With DFT (r2SCAN), we obtain for rhombohedral Cu9S5 a formation energy of -0.17 eV/atom.
With DFT (r2SCAN), we obtain for Sc4Rh2PdCu in R-3m a formation energy of -0.82 eV/atom.